Computed values

According to PET-OMat-S (machine-learned potential), CsK₂H₆N₃ (space group Cm) (remark: doubtful: the cell and its end members may not have kept one structure) has an enthalpy of mixing ΔH_mix from the Cm end members CsH₂N and KH₂N of 4.033 meV/atom. According to r2SCAN, V2Os3 (space group I4/mmm) has an E_form of -0.16 eV atom⁻¹.